{"compound": "TiNbRu₂", "space_group": "#225", "method": "r²SCAN+rVV10", "density [g/cm³]": 9.50, "energy above competing phases [meV/atom]": 43, "cohesive energy [eV/atom]": 6.80, "states at Fermi level [per eV per atom]": 0.82}
{"compound": "Hg₂CdTe₂S", "space_group": "#36", "method": "r²SCAN+rVV10", "density [g/cm³]": 7.10, "energy above competing phases [meV/atom]": 56, "cohesive energy [eV/atom]": 2.13}
{"compound": "Zn₁₆CO₁₅", "space_group": "#8", "method": "B3LYP", "density [g/cm³]": 5.44, "energy above competing phases [meV/atom]": 141}
{"compound": "ordered In₀.₉₃₇₅Al₀.₀₆₂₅Sb", "space_group": "#8", "method": "r²SCANh", "density [g/cm³]": 5.58, "energy above competing phases [meV/atom]": 11}
{"compound": "MgRuSn₂", "space_group": "#63", "method": "r²SCAN", "density [g/cm³]": 7.60, "energy above competing phases [meV/atom]": 16, "cohesive energy [eV/atom]": 3.79, "states at Fermi level [per eV per atom]": 0.25}
{"compound": "Mg₂Ir₅SiB₂", "space_group": "#127", "method": "r²SCAN", "density [g/cm³]": 13.95, "energy above competing phases [meV/atom]": -87, "cohesive energy [eV/atom]": 6.26, "states at Fermi level [per eV per atom]": 0.12}
{"compound": "Ho4Zr3O12", "space_group": "P-1", "method": "r²SCAN", "density [g/cm³]": 7.52, "energy above competing phases [meV/atom]": -33}
{"compound": "HfBi₄", "space_group": "#124", "method": "r²SCAN+rVV10", "density [g/cm³]": 11.12, "energy above competing phases [meV/atom]": 118, "cohesive energy [eV/atom]": 3.38, "states at Fermi level [per eV per atom]": 0.70}